{"formula": "BaScAgS₂Te", "sg": "No. 63", "xc": "DFT-PBEsol", "remark": "doubtful: the gap is so narrow that the bands may be inverted", "orientationally averaged effective hole mass (harmonic average) [m0]": 0.345}
{"formula": "Pb₂CGe", "sg": "No. 42", "xc": "DFT-PBEsol", "DOS near E_F (about ±0.2 eV) [states/eV per atom]": 0.341, "⟨v_F⟩ [10⁵ m/s]": 7.216}
{"formula": "LiSn₂I₅", "sg": "No. 5", "xc": "DFT-PBEsol", "transverse acoustic velocity v_T in polycrystalline form [km/s]": 1.252, "Debye temperature from elastic wave velocities [K]": 123.5}
{"formula": "Ga3P2As", "sg": "Imm2", "xc": "GFN1-xTB (tight binding)", "volume [Å³/atom]": 22.9}
{"formula": "CoHgC4N4Se3S", "sg": "P1", "xc": "DFT-r2SCAN", "crystal density [g/cc]": 3.450, "⟨d_NN⟩ [angstrom]": 1.493, "cell parameter a [angstrom]": 4.838, "lattice parameter b [angstrom]": 8.263, "c [angstrom]": 8.289, "average distance from the Co site to its 4 nearest neighbors [angstrom]": 1.919}
{"formula": "Ti2CN", "sg": "Pnnm", "case": "on the lattice of Zr2CN", "xc": "HSEsol", "DOS near E_F (about ±0.2 eV) [states/eV per atom]": 0.296}
{"formula": "YCuMg₅", "sg": "No. 123", "xc": "DFT-r2SCAN", "volume [Å³/atom]": 22.9}
{"formula": "K2CaCd2Te4", "sg": "C2/m", "xc": "DFT-PBEsol", "remark": "doubtful", "static relative permittivity": 12.4}
{"formula": "Pt₆SnSb", "sg": "No. 225", "xc": "TPSS", "volume [Å³/atom]": 16.5}
{"formula": "WMoSi4", "sg": "P4/mmm", "xc": "DFT (LDA)", "DOS near E_F (about ±0.4 eV) [states/eV per atom]": 0.131}
{"formula": "Hf₃Ru₂Cu", "sg": "No. 123", "xc": "SG4", "E_f [eV/atom]": -0.55}
{"formula": "β-V₂O₅", "case": "ε_[100] = -1.2%, uniaxial", "xc": "PBEsol+DMFT", "maximum long-time d-shell magnetic moment in the paramagnetic phase [Bohr magnetons]": 0.025, "highest instantaneous on-site magnetic moment of the d electrons [Bohr magnetons]": 1.463}
{"formula": "ordered Cs₁.₅Rb₀.₅CuP", "sg": "No. 6", "xc": "r2SCAN+D4", "computed minimum direct energy gap [eV]": 1.156}
{"formula": "V₄SnC₂Se", "sg": "No. 187", "xc": "DFT-r2SCAN", "cell parameter a [angstrom]": 3.149, "c [angstrom]": 11.97, "crystal density [g/cc]": 6.874, "⟨d_NN⟩ [angstrom]": 2.223}
{"formula": "SrGe₂Te₃", "sg": "No. 164", "xc": "DFT-HSE06", "Debye temperature from elastic wave velocities [K]": 252.0}
{"formula": "In7N2P4As", "sg": "R3m", "xc": "DFT-r2SCAN", "volume [Å³/atom]": 23.0}